Simulation summary

| Formula | Space group | Functional | Remark | E_f [eV atom⁻¹] |
|---|---|---|---|---|
| KSc2NbO6 | R3 | DFT-LDA | doubtful: it includes the strain energy of another functional's geometry | -3.32 |
| Cs2SnCl4I2 | I4/mmm | DFT-LDA | - | -1.59 |
| Ba3Rh6Zn2Cd | C2/m | DFT (r2SCAN) | - | -0.31 |
| BaRhGeSi2 | I4mm | LDA+SOC | - | -0.65 |
| Co2AlGe | P4/mmm | GAM | - | -0.44 |
| Pb5Si3 | Amm2 | hybrid DFT (HSE06) | - | 0.40 |
| Pb2ZnO2Cl2 | C2/m | DFT (r2SCAN) | doubtful: it includes the strain energy of another functional's geometry | -1.45 |
| ordered Ta2CSi0.5Ge0.5 | P-6m2 | DFT-LDA | - | -0.58 |